Computed values

[transition-state theory on HSE06-D3(BJ)//r2SCAN+rVV10] clean anatase TiO2(101) surface, etch step Br2(g) → Br (on 1 O) + Br (on 1 Ti) (Br2 breaking its Br-Br bond), 1.16 nm² surface cell (remark: not checked against measurements; a lower path may exist): log10(r/s⁻¹) for barrier crossing per vacant site from the gas at 1 Torr and 25 °C = -8.1, log10(r/s⁻¹) for barrier crossing per vacant site from the gas at 1 Torr and 250 °C = -3.7, log10(r/s⁻¹) for barrier crossing per vacant site from the gas at 1 Torr and 600 °C = -1.2, log10 of the rate constant in s⁻¹ for passage from the adsorbed state through the TS at 25 °C = -7.5, log10 of the rate constant in s⁻¹ for passage from the adsorbed state through the TS at 250 °C = 1.0, log10 of the rate constant in s⁻¹ for passage from the adsorbed state through the TS at 600 °C = 5.6
[detailed balance with unit sticking on RPBE//rev-vdW-DF2] CH2CHCCH adsorbed on Mo/Si-terminated tetragonal MoSi2(110) (remark: the same calculation in rev-vdW-DF2 missed its lab check on binding energies): common logarithm of the desorption rate coefficient k_des in s⁻¹ at 200 °C = -2.2, common logarithm of the desorption rate coefficient k_des in s⁻¹ at 300 °C = 1.7, common logarithm of the desorption rate coefficient k_des in s⁻¹ at 400 °C = 4.3
[ωB97M-V//ωB97X-D3(BJ)] gas-phase dissociation ZnMe(OCH2CF3)⁺ → ZnMe⁺ + OCH2CF3 (remark: not checked against measurements): fragmentation energy at 0 K = 1.59 eV
[r2SCAN] CsCl-type RuAl(110) with 8.0 N atoms per nm², deposited at random and annealed, mean of 2 samples, 101 Å² surface cell (remark: not checked against measurements): share of surface-reflected electrons that conserve k∥ = 0.44, interband reflection probability of electrons = 0.44
[PBE0-D3(BJ)] the gas-phase reaction BMe3 → BMe2 + Me: B-C bond distance to the departing ligand in the reactant complex = 1.568 Å, total bond order to the leaving ligand (Wiberg-Mayer analysis) = 1.03, inverse compliance constant of the breaking bond = 368 N/m, total Bader charge of the departing ligand in the reactant complex = -0.67 e, bond snapping energy (electronic, unrelaxed fragments) = 487 kJ mol⁻¹
[ωB97M-V//ωB97X-D3(BJ)] gaseous InHF2, name: difluorohydridoindium: ΔE_relax (cation, neutral geometry → rearranged cation geometry) = -3.92 eV, negative-ion energy change on relaxing from the neutral's geometry = -1.31 eV
[one-shot HSE06 on r2SCAN+rVV10 orbitals and geometries] a free-standing (001) film of 2 cation layers cut from tetragonal (P42/nmc) HfO2, indexed on a 3.6 × 3.6 × 5.2 Å cell, bare, held to its symmetry (remark: not checked against measurements; keeps its phase only while its symmetry is held; the k-mesh can miss a band edge): bulk-referenced electron affinity (average of the two surfaces) = 2.00 eV
[scalar-relativistic r2SCAN] Ti + Ni system (two neutral atoms in free space), for the lowest state found, signed by the polarity of the nickel end: μ(R = 0.5 Å) = -1.08 D, μ(R = 0.6 Å) = -3.07 D, μ(R = 0.7 Å) = -3.79 D, μ(R = 0.8 Å) = -4.18 D, μ(R = 0.9 Å) = -3.65 D, μ(R = 1 Å) = -3.88 D
[HSE06 ΔSCF on r2SCAN+rVV10 geometries] amorphous SiO2 with a surface OH density of 4.1 nm⁻², C atom (in C3H7Cl2Si; bonded to 3 H and C) of the adsorbed product of the step O-H* + Si(nPr)Cl3 → O-Si(nPr)Cl2* + HCl, adsorption density 0.69 nm⁻² (remark: its lab check passed, but had no case like this; one small patch, and a learned potential made the glass; the surface is metastable, as it has a lower form; the product may have lower forms): C 1s binding energy (referenced to the vacuum level of the adsorbate-free surface, calibrated to one measured line) = 290.09 eV
[r2SCAN-D4//ωB97X-D3(BJ)] gas-phase reaction HfCp2Cl2 + SiF(OH)(OSiH3)2 → Hf(OSiF(OSiH3)2)Cp2Cl + HCl, second reactant: a molecular model of a silanol beside a fluoride; surface modeled: silica (remark: not checked against measurements; the saddle lies below the separated products): enthalpic barrier at 298 K from infinitely separated reactants along the singlet reaction path = -6.1 kJ mol⁻¹
[B2GP-PLYP-D3(BJ)//ωB97X-D3(BJ)] gas-phase dissociative electron attachment e⁻ + Ta(iPr)Cl4 → Ta(iPr)Cl3 + Cl⁻ (remark: not checked against measurements): 0 K thermochemical limit for the reaction = 0.43 eV
[r2SCAN] In-doped wurtzite Al0.67Sc0.33N with In on 2.08% of cation sites, stress-free, Al31Sc16InN48 SQS supercell, one configuration, monodomain (remark: not checked against measurements): e33 = 2.39 C m⁻², e31 = -0.70 C m⁻², e15 = -0.24 C m⁻², piezoelectric stress constant e31,f of a clamped thin film = -2.17 C m⁻²